## AsO2 (Pnma), two-dimensional crystal, 2 layers
SevenNet-0+D3(BJ) (machine-learned potential) results
cleaving energy: 0.81 J m⁻²

## Nb3W2Mo2 (R-3m)
PBEsol results
mean density of states in a window of roughly ±0.2 eV centred on EF: 0.521 states/eV per atom
isotropic shear modulus μ (Hill approximation): 103.9 GPa
VRH-averaged elastic modulus E: 274.0 GPa
C11: 382.5 GPa
C12: 175.7 GPa
C13: 197.1 GPa

## Hf3S4Te2 (P-3m1), neutral interstitial hydrogen (H_i), 36-atom cell
r2SCAN+D3(BJ) results
mean density of states in a window of roughly ±0.4 eV centred on EF: 0.235 states/eV per atom

## TiHf2NbC4 (R3m), (11-20) surface, 8.0 Å film
HSEsol results
computed E_gap: 0.00 eV

## SrZn3 (Pmmn), (100) surface, 4.3 Å film
r2SCAN+SOC results
work function Φ: 3.25 eV

## AgCo2Ir (R-3m), (11-20)-oriented surface, 6.6 Å film
vdW-DF-cx results
remark: doubtful: it includes the strain energy of another functional's geometry
γ_surf: 2.49 J m⁻²

## Co2Cr (Cmcm), (010)-oriented surface, 12.8 Å film
WC results
remark: doubtful
total magnetic moment per atom: 0.33 μB/atom

## VK2Br6, (111)-oriented slab, about 12 Å thick (on the ordered crystal's own axes)
HSE06 results
largest on-site spin moment: 1.062 Bohr magnetons

## Au2RhY (P4/mmm), neutral missing gold atom (V_Au), 32-atom cell
HSE06 results
mean density of states in a window of roughly ±0.4 eV centred on EF: 0.125 states/eV per atom

## RuNiLa2O6 (P21/c), (010)-oriented surface, 11.3 Å film
HISS results
computed E_gap: 2.89 eV

## Ga2Ni2Sr (P4/nmm)
PBEsol results
K0: 88 GPa

## L12 SnNi3 (Pm-3m), arsenic-for-tin substitution (As_Sn), 1 in 8
rSCAN results
remark: doubtful: it includes the strain energy of another functional's geometry
substitution energy E_sub: 0.01 eV

## Ni2PtCo3Fe4 (Amm2), neutral missing platinum atom (V_Pt), 50-atom cell
r²SCAN results
mean density of states in a window of roughly ±0.4 eV centred on EF: 0.762 states/eV per atom
degree of spin polarisation around EF: -64.68 %
net spin magnetic moment per cell: 90.76 Bohr magnetons
largest on-site spin moment: 2.994 Bohr magnetons

## Ni5Ir3 (Cmmm), neutral missing iridium atom (V_Ir) (next to 2 Ir and 10 Ni), 32-atom cell, Ni-rich
SevenNet-l3i5 (machine-learned potential) results
E_form: 1.15 eV

## NiMoSi (Pnma), (100)-oriented surface, 6.0 Å film
SOGGA results
work function Φ: 4.77 eV

## IrSr4O6 (R-3c), hydrogen-for-oxygen substitution (H_O), 1 in 24
PBEsol results
computed widest gap in the density of states around EF: 1.653 eV
computed energy gap between occupied and unoccupied states: 0.000 eV

## GaAgMg2Ba (I4mm), strontium-for-barium substitution (Sr_Ba), 1 in 5
HSE06 results
mean density of states in a window of roughly ±0.4 eV centred on EF: 0.501 states/eV per atom

## Sn4Ga2In5 (C2/m)
PBEsol results
mean density of states in a window of roughly ±0.4 eV centred on EF: 0.459 states/eV per atom

## AgPd2Hf (P4/mmm), (110)-oriented surface, 4.8 Å film
HSE12s results
remark: doubtful
work function Φ: 4.11 eV

## Ru2W (I41/amd), (001)-oriented surface, 17.6 Å film
r2SCAN+rVV10 results
remark: doubtful: it includes the strain energy of another functional's geometry
γ_surf: 3.80 J m⁻²

## SnMg2SiP4 (I-4), (100)-oriented surface, 14.5 Å film
N12-SX results
ionization potential (IP): 5.18 eV

## Cu3CoTi4 (I4mm), neutral missing titanium atom (V_Ti) (site 2 of 3), 32-atom cell, from the pure elements
GAM results
remark: doubtful: it includes the strain energy of another functional's geometry
E_form: 3.29 eV

## Nb2B3 (C2/c), gallium-for-boron substitution (Ga_B) (site 1 of 3), 1 in 30
r²SCAN results
mean density of states in a window of roughly ±0.4 eV centred on EF: 0.280 states/eV per atom

## Sc4SiPS2 (I-4m2), (100)-oriented surface, 13.1 Å film
LDA results
remark: doubtful: it includes the strain energy of another functional's geometry
γ_surf: 0.96 J m⁻²

## Y8Bi3SbTe4 (R-3m), Br substituting for Te (site 1 of 2), 1 in 8
optB88-vdW results
mean density of states in a window of roughly ±0.4 eV centred on EF: 0.479 states/eV per atom

## SnCa3Se4, (110)-oriented slab, about 12 Å thick ({100} on the underlying cubic axes), with Cd for the outermost Ca
PBEsol results
mean density of states in a window of roughly ±0.2 eV centred on EF: 0.101 states/eV per atom

## InBa2Te4 (P21/m), yttrium-for-barium substitution (Y_Ba) (11-fold site), 1 in 8
r²SCAN results
lattice parameter a: 8.205 Å
lattice constant b: 7.038 Å
c-axis lattice parameter: 9.746 Å
avg. dopant–NN distance (11 neighbors): 3.570 Å
volumetric strain based on volume per atom: -1.088 %

## BiSO (I4/mmm), (100)-oriented surface, 5.9 Å film
SOGGA results
remark: doubtful: it includes the strain energy of another functional's geometry
γ_surf: 0.76 J m⁻²

## Ti4N (Cmmm)
SOGGA results
mean density of states in a window of roughly ±0.4 eV centred on EF: 0.909 states/eV per atom

## 15R-SiC, iridium-for-silicon substitution (Ir_Si) (site 2 of 5), 1 in 20
LDA results
remark: doubtful
net spin magnetic moment per cell: 0.000 Bohr magnetons
largest on-site spin moment: 0.001 Bohr magnetons

## SnCuZr (P31m)
PBEsol results
mean density of states in a window of roughly ±0.4 eV centred on EF: 0.474 states/eV per atom

## ordered CoSe1.75S0.25 (R3)
r²SCAN results
remark: doubtful: the cells may be in different spin or electronic states, so their differences needn't come from the stated change
energy relative to the composition-weighted average of CoS2 and CoSe2 in their Pa-3 forms: 23.62 meV/atom